DFT results

Within r2SCAN, the (110) surface of zinc-blende SiGe (F-43m) (5.9 Å film, hydrogen-capped) is found to have a surface energy relative to the bulk and H2 molecules of 0.230 J/m². Within SevenNet-0 (machine-learned potential), the (10-10) surface plane of 4H-silicon carbide (d<sub>slab</sub> = 8.0 Å, hydrogen termination) is found to have a surface energy relative to the bulk and H2 molecules of -0.164 J/m². Within PBE, the (10-10) surface plane of 2H-silicon (d<sub>slab</sub> = 16.7 Å, hydrogen termination) is found to have a surface energy relative to the bulk and H2 molecules of 0.146 J/m². Within PBEsol, the (11-20) surface plane of hexagonal-diamond germanium (d<sub>slab</sub> = 4.1 Å, hydrogen termination) (remark: doubtful: it includes the strain energy of another functional's geometry) is found to have a surface energy relative to the bulk and H2 molecules of 0.293 J/m².